DFT results

SnSi₅Ge₆ (C2, #5), (010) plane strained biaxially by +1%; HSE06@PBE; calculated energy band gap: 0.83 eV